Computed values

r2SCAN+rVV10 run on rhombohedral Ge1 P3 [R-3m] finished: rms displacement along one axis at 298 K (Ge) = 0.089 Å, rms displacement along one axis at 298 K (P) = 0.085 Å
r2SCAN meta-GGA run on tetragonal S4 Si1 Zn2 [I-42m] finished: rms displacement along one axis at 298 K (Zn) = 0.106 Å, rms displacement along one axis at 298 K (Si) = 0.089 Å, rms displacement along one axis at 298 K (S) = 0.097 Å
r2SCAN+U run on 6H-TlNiF3 finished: rms displacement along one axis at 298 K (Tl) = 0.126 Å, rms displacement along one axis at 298 K (Ni) = 0.080 Å, rms displacement along one axis at 298 K (F) = 0.115 Å
r2SCAN meta-GGA run on orthorhombic Ir1 S1 Sb1 [Pca2_1] finished: rms displacement along one axis at 298 K (Ir) = 0.052 Å, rms displacement along one axis at 298 K (Sb) = 0.056 Å, rms displacement along one axis at 298 K (S) = 0.062 Å
r2SCAN+rVV10 run on cubic As3 Bi1 Ga4 [P-43m] finished: rms displacement along one axis at 298 K (Ga) = 0.100 Å, rms displacement along one axis at 298 K (Bi) = 0.095 Å, rms displacement along one axis at 298 K (As) = 0.091 Å
r2SCAN+rVV10 run on SiTe [Cmc21] finished: rms displacement along one axis at 298 K (Si) = 0.110 Å, rms displacement along one axis at 298 K (Te) = 0.122 Å
r2SCAN+U run on MnTiO3 [R3c] finished: rms displacement along one axis at 298 K (Mn) = 0.078 Å, rms displacement along one axis at 298 K (Ti) = 0.062 Å, rms displacement along one axis at 298 K (O) = 0.076 Å
r2SCAN meta-GGA run on tetragonal Ba1 Ge2 Rh2 [I4/mmm] finished: rms displacement along one axis at 298 K (Ba) = 0.097 Å, rms displacement along one axis at 298 K (Rh) = 0.080 Å, rms displacement along one axis at 298 K (Ge) = 0.085 Å
r2SCAN meta-GGA run on CaAl2S4 [Cccm] finished: rms displacement along one axis at 298 K (Ca) = 0.121 Å, rms displacement along one axis at 298 K (Al) = 0.095 Å, rms displacement along one axis at 298 K (S) = 0.100 Å
r2SCAN meta-GGA run on orthorhombic N2 Si1 Zr4 [Cmcm] finished: rms displacement along one axis at 298 K (Zr) = 0.060 Å, rms displacement along one axis at 298 K (Si) = 0.070 Å, rms displacement along one axis at 298 K (N) = 0.068 Å
r2SCAN+U run on rhombohedral Ba4 Mn3 O12 Sc1 [R-3m] finished: rms displacement along one axis at 298 K (Ba) = 0.083 Å, rms displacement along one axis at 298 K (Mn) = 0.063 Å, rms displacement along one axis at 298 K (Sc) = 0.071 Å, rms displacement along one axis at 298 K (O) = 0.085 Å
r2SCAN+rVV10 run on stannite Cu2MnGeTe4 finished: rms displacement along one axis at 298 K (Cu) = 0.136 Å, rms displacement along one axis at 298 K (Mn) = 0.129 Å, rms displacement along one axis at 298 K (Ge) = 0.107 Å, rms displacement along one axis at 298 K (Te) = 0.112 Å
r2SCAN meta-GGA run on Mg2GeO4 [Pnma] finished: rms displacement along one axis at 298 K (Mg) = 0.074 Å, rms displacement along one axis at 298 K (Ge) = 0.062 Å, rms displacement along one axis at 298 K (O) = 0.074 Å
r2SCAN+rVV10 run on monoclinic Cl3 Cu1 Rb1 [C2/c] finished: rms displacement along one axis at 298 K (Rb) = 0.180 Å, rms displacement along one axis at 298 K (Cu) = 0.141 Å, rms displacement along one axis at 298 K (Cl) = 0.150 Å
r2SCAN meta-GGA run on Sr2GeO4 [Pna21] finished: rms displacement along one axis at 298 K (Sr) = 0.089 Å, rms displacement along one axis at 298 K (Ge) = 0.070 Å, rms displacement along one axis at 298 K (O) = 0.104 Å
r2SCAN meta-GGA run on Zn2(PO4)(OH) [P-1] finished: rms displacement along one axis at 298 K (Zn) = 0.094 Å, rms displacement along one axis at 298 K (H) = 0.162 Å, rms displacement along one axis at 298 K (P) = 0.073 Å, rms displacement along one axis at 298 K (O) = 0.094 Å